When rhombohedral ThHfCo₂H₆ (space group R3̄m, #166) is calculated with DFT-r2SCAN, the average volume of thorium atoms by Bader partitioning is 19.7 Å^3, the average volume of hafnium atoms by Bader partitioning is 12.4 Å^3, the average volume of cobalt atoms by Bader partitioning is 14.1 Å^3 and the average volume of hydrogen atoms by Bader partitioning is 5.3 Å^3.

When Sc4OsHg3 (space group P4/mmm) is calculated with DFT-r2SCAN, the average volume of scandium atoms by Bader partitioning is 11.4 Å^3, the average volume of osmium atoms by Bader partitioning is 26.8 Å^3 and the average volume of mercury atoms by Bader partitioning is 29.3 Å^3.

When LuSeI (space group Pmmn) is calculated with r2SCAN+rVV10, the average volume of lutetium atoms by Bader partitioning is 14.7 Å^3, the average volume of selenium atoms by Bader partitioning is 35.4 Å^3 and the average volume of iodine atoms by Bader partitioning is 49.6 Å^3.

We ran DFT-r2SCAN on orthorhombic La₂PdAg₃ (space group Pmm2, #25) and found that its average volume of lanthanum atoms by Bader partitioning is 23.2 Å^3, its average volume of palladium atoms by Bader partitioning is 24.7 Å^3 and its average volume of silver atoms by Bader partitioning is 24.8 Å^3.

When tetragonal Nb₁₄MoSn (space group P4/mmm, #123) is calculated with DFT-r2SCAN, the average volume of niobium atoms by Bader partitioning is 17.7 Å^3, the average volume of molybdenum atoms by Bader partitioning is 19.2 Å^3 and the average volume of tin atoms by Bader partitioning is 23.0 Å^3.

When PrAgPb (space group P63mc) is calculated with DFT-r2SCAN, the average volume of praseodymium atoms by Bader partitioning is 23.0 Å^3, the average volume of silver atoms by Bader partitioning is 24.7 Å^3 and the average volume of lead atoms by Bader partitioning is 32.5 Å^3.

We ran DFT-r2SCAN on Sc6RuAs2 (space group P-62m) and found that its average volume of scandium atoms by Bader partitioning is 13.1 Å^3, its average volume of ruthenium atoms by Bader partitioning is 38.4 Å^3 and its average volume of arsenic atoms by Bader partitioning is 32.2 Å^3.

When orthorhombic La₆PdZn₅ (space group Cmmm, #65) is calculated with DFT-r2SCAN, the average volume of lanthanum atoms by Bader partitioning is 25.1 Å^3, the average volume of palladium atoms by Bader partitioning is 30.1 Å^3 and the average volume of zinc atoms by Bader partitioning is 26.7 Å^3.